[r²SCAN+rVV10 shifted to the HSE06 gap] Sr4AsNTe [Cmcm]: calculated E_onset − Eg = 0.62 eV, direct-transition absorption onset at α = 10 × 10⁴ cm⁻¹ = 2.57 eV, α at 589 nm (direct transitions only) = 3.4 per μm, maximum theoretical PV efficiency for a 0.5-micrometer-thick absorber (direct absorption only) = 18.8 %
[DFT (r2SCAN)] Ba2Ag4Zn3In [P-4m2]: shear modulus μ = 10.7 GPa, modulus of elasticity = 30.1 GPa, transverse contraction ratio = 0.40, density ρ = 6.98 g cm⁻³, bulk modulus (K) = 50.7 GPa, universal anisotropy factor AU = 3.9
[DFT (r2SCAN)] BaCuAl2 [Cmcm]: unscreened Drude plasma energy = 4.13 eV, lowest of the three principal unscreened plasma energies = 3.29 eV, lowest plasmon energy = 10.68 eV, opaque-surface solar absorptance α_sol = 46 %, daylight transmittance of a 10 nm film = 30 %, width of the energy range where the principal components of Re ε differ in sign = 0.00 eV
[r²SCAN+U] Sr2YMn2AlO7 [Ima2]: atomic volume = 13.8 A^3/atom
[DFT (r2SCAN)] Ba2Cu3AuSb4 [P-4m2], 121Sb nuclear gamma resonance (NGR) spectrum: mean IS (vs. InSb) = -0.03 mm/s
[r²SCAN+rVV10] RbNa2AcBr6 [R3]: density of states effective mass for electrons = 0.37 m0, conduction band effective density of states Nc at 300 K = 5.7e+18 cm⁻³, E_CB2 − E_CB1 = 0.53 eV, effective mass of holes = 8.6 m0, hole DOS mass mdh = 15 m0, effective valence band density of states (300 K) = 1.5e+21 cm⁻³
[r²SCAN+rVV10] KNiNpSe3 [P2_1/m], 237Np nuclear gamma resonance (NGR) spectrum: δ(Np) relative to NpAl2 = 11 mm/s
[DFT (r2SCAN)] Mo2Co3Si [P63/mmc]: Mo 4d contribution to N(EF) in states per eV per Mo atom = 1.14, Co 3d contribution to N(EF) in states per eV per Co atom = 1.05, Si 3p contribution to N(EF) in states per eV per Si atom = 0.15